{"formula": "Ce2TeI2", "case": "isolated sheet, parallel bilayer, I-on-Ce stacking", "xc": "PBE+D3(BJ)", "density of states within about 0.2 eV of the Fermi level [states/eV per atom]": 2.598, "spin polarisation near the Fermi level [%]": 80.93, "largest spin moment on one atom [μB]": 1.036, "binding energy of the two layers [J/m²]": 0.261}
{"formula": "molybdenum telluride (MoTe2)", "case": "isolated sheet, two monolayers stacked with a 180° twist, tellurium above tellurium", "xc": "optB86b-vdW", "calculated smallest direct gap [eV]": 1.103}